Fe3GaAl2 in P4/mmm by DFT (r2SCAN) -> bulk modulus K 141 GPa
BaTi(AsO4)2 in C2/m by hybrid DFT (HSE06) -> net spin moment 0.00 μB per atom
Zr2GaC in P63/mmc, dilute Ta impurity by DFT (r2SCAN) -> dissolution energy of tantalum -0.65 eV, ΔH_sol(Ta) at saturation -0.15 eV, Ta-induced volume change per dopant atom -5.6 Å³
LaC2BrO6 in C2/c by r²SCAN+rVV10 -> net spin moment 0.00 μB per atom
Hf8TaTe7Se32 in C2/m by vdW-DF-cx (remark: the magnetic order is undecided) -> maximum local moment m_max 0.29 μ_B, volume magnetization μ_0M 0.01 T
MgHgSi2As4 in I-4 by HSEsol -> volume 23.1 Å^3/atom
Mg4TeSe3 in R-3m by r²SCANh -> enthalpy of formation -1.36 eV atom⁻¹
AuZn15Sn16Sb32 in P-4 by DFT-PBEsol -> bulk modulus K 48 GPa
antiperovskite La3AlN in Pm-3m, neutral V_N defect, μ_N at the N-rich limit by DFT (r2SCAN) -> formation energy E_f 4.07 eV
Ti5Sb3(0 1 0) in Pnma by DFT (r2SCAN) -> adsorption energy of intact H2 (r²SCAN) -0.22 eV
V2O5 (vanadia) in Pnma, Tc_V defect by r²SCAN+rVV10, against HSE06's band edges -> donor level below the CBM 1.00 eV, ionization energy of the deepest defect level, measured from the nearer band edge 1.63 eV
BaWTeO5F2 in P21/c by DD-r²SCANH with spin-orbit coupling -> DD-r²SCANH E_g(min. direct) − E_g(fundamental) 0.00 eV
BaSr2SiO5 in I4/mcm, (112) surface by DFT (r2SCAN) -> IP 2.63 eV
Ag3Au2 in C2/m by r²SCAN+rVV10 -> bulk modulus K 133 GPa
Pt5B2 in C2/c, (310) surface by r²SCAN+rVV10 -> WF 5.54 eV
K2CoCr4O14·2H2O in P-1 by r²SCAN+rVV10 (remark: the magnetic order is undecided) -> net spin moment 0.11 μB per atom
Zr4AlC2 in Cmcm by DFT-PBEsol -> shear modulus μ 97 GPa, Young's modulus (Y) 241 GPa
MnCoSi2 in P21 by DFT (r2SCAN) -> maximum local moment m_max 1.79 μ_B, volume magnetization μ_0M 0.54 T, magnitude of the spin polarization at the Fermi level 68 %, E(lowest non-FM order) − E(FM) 17 meV per magnetic atom
Ti2W in P-3m1, NM calculation by DFT (r2SCAN) -> volume 16.3 Å^3/atom
Ca6Si2O in P21/c, H_i defect by a hydrogen-like model (on r²SCAN's band mass) (remark: a hydrogen-like estimate) -> donor level below the CBM 0.01 eV, ionization energy of the deepest defect level, measured from the nearer band edge 0.01 eV
Ni2As(1 3 0) in Cmc21, NM calculation by DFT (r2SCAN) -> E_surf 1.28 J m-2
GeAs4Te7 in P-3m1 by vdW-DF3-opt2 -> volume 27.6 Å^3/atom
FeBe in Pm-3m, NM calculation by DFT (r2SCAN) -> volume 8.7 Å^3/atom
CuCrO4 (copper chromate) in Cmcm, (0 1 1) face by DFT-PBEsol -> E_surf 0.31 J m-2
CuInSeS in I212121 by DD-r²SCANH with spin-orbit coupling -> DD-r²SCANH E_g(min. direct) − E_g(fundamental) 0.00 eV
SrSc4Pt5 in P4/mmm by DFT (r2SCAN) -> calculated band-gap energy 0.00 eV
Ru2Ge3 in Pbcn, O_i defect by DFT (r2SCAN) -> binding energy (BE) of one additional O atom -0.40 eV, lattice volume expansion due to a single oxygen interstitial 10.8 Å³, change in total magnetic moment of the cell on adding one O atom 0.00 μ_B
hexagonal gadolinium indate, B_i defect by DFT (r2SCAN) -> lattice volume expansion due to a single boron interstitial 16.7 Å³, change in total magnetic moment of the cell on adding one B atom 0.04 μ_B
Y4Se3 in Cmmm by DFT (r2SCAN) -> bulk modulus K 74 GPa
AgCr(SO4)2 in C2/m by r²SCAN+rVV10 -> volume 12.1 Å^3/atom
La3HgO2 in P-3m1 by DFT (r2SCAN) -> shear modulus μ 35 GPa, Young's modulus (Y) 92 GPa
KInTe2 in I4/mcm by r²SCAN+rVV10 -> density ρ 5.01 g/cc, cohesive energy 3.03 eV atom⁻¹